Computed values

Compound, System, Theory, Remark, "Trap energy E_T − E_V for the +1/0 transition, with respect to the a-InGaZnO4 valence band [eV]"
N on O's site near the interface of amorphous SiO2 on amorphous InGaZnO4, "0.3 Å into the amorphous SiO2 from interface 1, at a site bonded to 1 In + 1 Si + 1 Zn", TASK, one site in one model; a metastable level in HSE06; includes a wider rearrangement of the stack; the same calculation in HSE06 missed its lab check, 0.57